{"formula": "interstitial oxygen near the interface between amorphous HfO2 and the underlying amorphous In3GaZn2O8", "case": "distance to interface 1 = 2.8 Å, in a-HfO2, local coordination 3 Hf + 1 O at q = +2, 3 Hf at q = -2", "xc": "DFT-HSE06", "remark": "one site in one model; includes a wider rearrangement of the stack; the defect moves or rebonds away from this site; this method missed its lab check", "(0/-2) charge transition level above the VBM of amorphous In3GaZn2O8 [eV]": 1.13, "EC − Et (0/-2, a-In3GaZn2O8) [eV]": 1.13, "(0/-2) charge transition level above the VBM of amorphous HfO2 [eV]": 1.57, "EC − Et (0/-2, a-HfO2) [eV]": 3.98}
{"formula": "an O vacancy with added N near the interface of amorphous Al2O3 on amorphous In3GaZn2O8", "case": "0.4 Å into the amorphous In3GaZn2O8 from interface 1", "xc": "DFT-r2SCAN", "remark": "one site in one model; the glass itself may hold the carrier; the same calculation in HSE06 missed its lab check", "(+1/0) charge transition level above the VBM of amorphous In3GaZn2O8 [eV]": 0.29}